Computed values

HSE gives near-interface N vacancy in Si$_3$N$_4$/GaN(1$\bar{1}$00) (1.6 Å inside the GaN layer from interface no. 2, 4-fold Ga coordination) (remark: one site in one model; one charge is only metastable; this method missed its lab check) a vertical level above valence band of GaN (charge -2 to -1) of 3.46 eV, a relaxation energy after the vertical transition (charge -2 to -1) of 0.66 eV and a mass-weighted displacement ΔQ between the charge states (-1/-2) of 2.4 amu^½ Å.